First-principles data

crystal; space group; case; lab value; method; remark; result
barium thiosilicate; Ama2; on the lattice of Sr2SiS4; -; TM; doubtful; hole eff. mass (directional harmonic avg.) 0.751 m_0
Ge2ZrSnO6; Pm; -; -; MS1; -; hole eff. mass (directional harmonic avg.) 1.912 m_0
InAlO3; R3c; -1.5% biaxial strain in the (0001) plane; -; r2SCAN meta-GGA; -; "hole eff. mass (directional harmonic avg.) 2.197 m_0; total energy per atom referenced to zero strain 7.324 meV atom⁻¹; mean biaxial stress (tension positive) -7.835 GPa"
CaAl2Po4; I422; -; -; DFT (PBEsol); -; hole eff. mass (directional harmonic avg.) 0.143 m_0
Mg2SiS4; P-3m1; -; -; SCAN+rVV10; -; hole eff. mass (directional harmonic avg.) 2.222 m_0
cadmium diarsenide; I4122; -0.8% biaxial strain in the (100) plane; unstrained CdAs2 (tetragonal, I4122): hole mass = 0.094 m_e (single crystal, longitudinal, cyclotron resonance); DFT (PBEsol); doubtful: the gap is so narrow that the bands may be inverted; hole eff. mass (directional harmonic avg.) 0.170 m_0
CsLaS2; R-3m; +1.6% biaxial strain in the (11-20) plane; -; r2SCAN meta-GGA; -; "hole eff. mass (directional harmonic avg.) 0.876 m_0; total energy per atom referenced to zero strain 3.927 meV atom⁻¹; mean biaxial stress (tension positive) 1.215 GPa"
NaCl; R3m; +3% biaxial strain in the (11-20) plane, other dimensions held; -; DFT (PBEsol); doubtful; hole eff. mass (directional harmonic avg.) 2.392 m_0
Ba2PbS3; P-3m1; -; -; GLLB-SC; doubtful; hole eff. mass (directional harmonic avg.) 1.066 m_0
Sr3V2O8; R-3m; -; -; DFT-LDA; doubtful; hole eff. mass (directional harmonic avg.) 2.056 m_0
LaInWO6; P312; -; -; DFT (PBEsol); doubtful; hole eff. mass (directional harmonic avg.) 1.906 m_0
LiNbO3-type magnesium metatitanate; -; +0.75% uniaxial strain along [1-100]; -; r²SCAN+rVV10; -; hole eff. mass (directional harmonic avg.) 1.980 m_0
CH3Cl3Sn; Pnma; at 2 GPa; -; DFT-LDA; doubtful; hole eff. mass (directional harmonic avg.) 1.580 m_0
PbTi2SiO6; Fm-3m; at 8 GPa; -; optB86b-vdW; -; hole eff. mass (directional harmonic avg.) 0.388 m_0
In2Mg2O5; P-3m1; -; -; DFT-LDA; -; hole eff. mass (directional harmonic avg.) 0.765 m_0
B2S3; P3121; -; -; r2SCAN meta-GGA; doubtful; hole eff. mass (directional harmonic avg.) 2.787 m_0
Nb3VO8F4; Pmm2; on the lattice of TaNb3O8F4; -; DFT (PBEsol); doubtful; hole eff. mass (directional harmonic avg.) 1.711 m_0
CuTaF6; P42/mcm; -; -; r2SCAN meta-GGA; doubtful; hole eff. mass (directional harmonic avg.) 4.899 m_0
ScInN2; P3m1; -; -; DFT (PBEsol); -; hole eff. mass (directional harmonic avg.) 0.568 m_0
tin(IV) sulfide; Fd-3m; at 1 GPa; -; PBEsol+D3(BJ); -; hole eff. mass (directional harmonic avg.) 0.679 m_0
RbScI4O12; C2; -; -; r2SCAN meta-GGA; doubtful; hole eff. mass (directional harmonic avg.) 3.171 m_0
Be2Zn5S7; R3m; -; -; r2SCAN meta-GGA; -; hole eff. mass (directional harmonic avg.) 0.564 m_0
BiSbTe2O7; C2/c; -; -; DFT (PBEsol); -; "hole eff. mass (directional harmonic avg.) 1.410 m_0; energy difference ΔE with respect to the C2 ordered configuration 5.134 meV atom⁻¹"
RbScS2; P63/mmc; -; -; r2SCAN meta-GGA; -; hole eff. mass (directional harmonic avg.) 0.616 m_0
15R-silicon carbide; -; +1.5% shear strain between [11-20] and [1-100]; unstrained SiC (6H, P63mc): hole mass = 1 m_e (single overall value); DFT (PBEsol); -; "hole eff. mass (directional harmonic avg.) 0.706 m_0; total energy per atom referenced to zero strain 1.389 meV atom⁻¹; shear stress component 2.869 GPa"
C4H7BrINS2; Cc; -; -; DFT (PBEsol); -; hole eff. mass (directional harmonic avg.) 2.489 m_0
rubidium hexafluoroplatinate(IV); P-3m1; -; -; DFT (PBEsol); doubtful; hole eff. mass (directional harmonic avg.) 6.007 m_0
Sc2TiO5; Cmcm; +0.8% biaxial strain in the (001) plane; -; r2SCAN meta-GGA; -; "hole eff. mass (directional harmonic avg.) 1.438 m_0; total energy per atom referenced to zero strain 1.593 meV atom⁻¹; mean biaxial stress (tension positive) 2.820 GPa"
indium(III) iodide; -; two-dimensional crystal; -; HLE17; doubtful; hole eff. mass (directional harmonic avg.) 0.945 m_0
Se2S; P21; -3.6% biaxial strain in the (001) plane, other dimensions held; -; MN15-L; -; hole eff. mass (directional harmonic avg.) 1.091 m_0
ScIn2Ga2N5; Immm; -; -; DFT (PBEsol); -; "hole eff. mass (directional harmonic avg.) 0.507 m_0; modulus of rigidity (Hill average) 94.36 GPa; Hill Young's modulus EH 244.7 GPa; Poisson's ratio (Voigt–Reuss–Hill average) 0.297; longitudinal sound velocity vl (polycrystalline) 6.714 km s⁻¹"
cotunnite-type cadmium(II) fluoride; -; +3% biaxial strain in the (010) plane; -; BEEF-vdW; doubtful; hole eff. mass (directional harmonic avg.) 6.493 m_0